DFT results

Au$_{2}$Ti in I4/mmm, No. 139, tantalum at the titanium position (TaTi), 1 of 9 replaced
functional: DFT (r2SCAN)
substitution energy: 1.36 eV

CaTiSb2 in R-3m, Ga substituting for Ti, 1 in 7
functional: DFT (r2SCAN)
substitution energy: 2.01 eV